{"formula": "ordered BaI1.75Cl0.25", "sg": "Pm", "xc": "DFT (PBEsol)", "remark": "doubtful: it includes the strain energy of another functional's geometry", "mixing energy relative to BaCl2 and BaI2 in the Pnma structure [meV per atom]": -1.925}